Compound	Symmetry	System	Theory	Remark	Result
magnesium germanium nitride (MgGeN2)	P3m1	+4.5% shear strain between [1-100] and [0001]	DFT-PBE	-	strain energy 4.321 meV/atom; shear stress 2.490 GPa
Rb3TaO8	I-42m	+2.4% uniaxial strain along [100], other dimensions held	PET-MAD-S 1.6 (machine-learned potential)	-	strain energy 2.360 meV/atom; uniaxial stress σ (positive in tension) 1.823 GPa
SiO2	I4/mmm	-1% uniaxial strain along [100]	Vashishta (force field)	-	strain energy 0.273 meV/atom; uniaxial stress σ (positive in tension) -0.502 GPa
BiSb3Te6	Pm	-3% uniaxial strain along [010], other dimensions held	PBE+D3(BJ)	-	strain energy 7.246 meV/atom; uniaxial stress σ (positive in tension) -2.501 GPa
GaAlNP	P3m1	-1% biaxial strain in the (10-10) plane	DFT (LDA)	-	strain energy 2.080 meV/atom; average in-plane normal stress (+ tensile, − compressive) -2.062 GPa
gray tin (elemental tin)	-	+0.8% uniaxial strain along [001]	GFN1-xTB (tight binding)	-	strain energy 0.259 meV/atom; uniaxial stress σ (positive in tension) 0.278 GPa
wurtzite gallium monophosphide	-	-0.8% biaxial strain in the (10-10) plane	SevenNet-0 (machine-learned potential)	-	strain energy 1.016 meV/atom; average in-plane normal stress (+ tensile, − compressive) -0.977 GPa
InGaS2	-	sheet, +1.5% biaxial strain in its plane	DFT-PBEsol	-	strain energy 3.292 meV/atom; mean in-plane 2D stress (positive = tensile) 1.299 N/m
WMoS4	P-6m2	+3% uniaxial strain along [11-20]	GFN1-xTB (tight binding)	doubtful: it relaxed to a cell whose proportions differ from the given one's by over 8%	strain energy 7.398 meV/atom; uniaxial stress σ (positive in tension) 4.423 GPa
TaGeSi	I4mm	+2% uniaxial strain along [110]	PET-OMat-S (machine-learned potential)	-	strain energy 6.133 meV/atom; uniaxial stress σ (positive in tension) 6.104 GPa
GeSi15	Amm2	+1.5% biaxial strain in the (010) plane	CHGNet 0.3.0 (machine-learned potential)	-	strain energy 2.762 meV/atom; average in-plane normal stress (+ tensile, − compressive) 1.374 GPa
Cs4H4Se3SO16	P1	+6.75% shear strain between [100] and [010]	MACE-MPA-0 (machine-learned potential)	-	strain energy 1.250 meV/atom; shear stress 0.330 GPa